First-principles data

Crystal, Symmetry, Method, Result
trirutile Cr₂WO₆, -, r2SCAN+U, free path beyond which half of the heat is carried at 300 K by the Boltzmann equation in r2SCAN+U 154.9 nm; share of the heat-carrying phonons' scattering that is by four-phonon collisions at 300 K by the Boltzmann equation in r2SCAN+U 3.0 %
BaNi₂(AsO₄)₂, "R3̄, No. 148", r2SCAN+U, free path beyond which half of the heat is carried at 300 K by the Boltzmann equation in r2SCAN+U 16.9 nm; share of the heat-carrying phonons' scattering that is by four-phonon collisions at 300 K by the Boltzmann equation in r2SCAN+U 9.4 %
CuHgMn2O6, C2/m, r2SCAN+U, free path beyond which half of the heat is carried at 300 K by the Boltzmann equation in r2SCAN+U 57.7 nm; share of the heat-carrying phonons' scattering that is by four-phonon collisions at 300 K by the Boltzmann equation in r2SCAN+U 10.6 %
FeF3, Fd-3m, r2SCAN+U, free path beyond which half of the heat is carried at 300 K by the Boltzmann equation in r2SCAN+U 28.8 nm; share of the heat-carrying phonons' scattering that is by four-phonon collisions at 300 K by the Boltzmann equation in r2SCAN+U 10.7 %
Ba₃Fe₂TeO₉, "P6₃mc, No. 186", r2SCAN+U, free path beyond which half of the heat is carried at 300 K by the Boltzmann equation in r2SCAN+U 22.4 nm; share of the heat-carrying phonons' scattering that is by four-phonon collisions at 300 K by the Boltzmann equation in r2SCAN+U 8.5 %
AgCoF₅, "C2/c, No. 15", r2SCAN+U, free path beyond which half of the heat is carried at 300 K by the Boltzmann equation in r2SCAN+U 3.1 nm; share of the heat-carrying phonons' scattering that is by four-phonon collisions at 300 K by the Boltzmann equation in r2SCAN+U 25.0 %
TiV₂O₆, "Cm, No. 8", r2SCAN+U, free path beyond which half of the heat is carried at 300 K by the Boltzmann equation in r2SCAN+U 58.5 nm; share of the heat-carrying phonons' scattering that is by four-phonon collisions at 300 K by the Boltzmann equation in r2SCAN+U 5.0 %
Mg₁₁Mn₂O₁₃, "Immm, No. 71", r2SCAN+U, free path beyond which half of the heat is carried at 300 K by the Boltzmann equation in r2SCAN+U 40.4 nm; share of the heat-carrying phonons' scattering that is by four-phonon collisions at 300 K by the Boltzmann equation in r2SCAN+U 7.0 %
Ba₂CrNbO₆, "P6₃/mmc, No. 194", r2SCAN+U, free path beyond which half of the heat is carried at 300 K by the Boltzmann equation in r2SCAN+U 78.1 nm; share of the heat-carrying phonons' scattering that is by four-phonon collisions at 300 K by the Boltzmann equation in r2SCAN+U 4.6 %
iron(II) diphosphate, "P2₁/c, No. 14", r2SCAN+U, free path beyond which half of the heat is carried at 300 K by the Boltzmann equation in r2SCAN+U 3.2 nm; share of the heat-carrying phonons' scattering that is by four-phonon collisions at 300 K by the Boltzmann equation in r2SCAN+U 22.2 %
Mg₂NiTa₂O₈, "C2/c, No. 15", r2SCAN+U, free path beyond which half of the heat is carried at 300 K by the Boltzmann equation in r2SCAN+U 42.6 nm; share of the heat-carrying phonons' scattering that is by four-phonon collisions at 300 K by the Boltzmann equation in r2SCAN+U 6.0 %
LiNi₂O₄, "Imma, No. 74", r2SCAN+U, free path beyond which half of the heat is carried at 300 K by the Boltzmann equation in r2SCAN+U 88.4 nm; share of the heat-carrying phonons' scattering that is by four-phonon collisions in r2SCAN+U at 300 K 2.02 %